First-principles data

N on Si's site near the interface of SiO2 on Si(001) (model 3), located in Si, interface 1 at a distance of 7.3 Å by HISS (remark: one site in one model; the same calculation in HSE06 missed its lab check) -> Fermi energy relative to the Si VBM at which charge states +1 and 0 are equally stable 0.41 eV, Fermi energy relative to the Si VBM at which charge states 0 and -1 are equally stable 1.19 eV